DFT results

Sr2NiPdO5 (space group Cmc21) / r2SCAN+U / a-axis electron effective mass: 0.76 m0 / electron effective mass along [001]: 1.3 m0 / m_e*[010]: 25 m0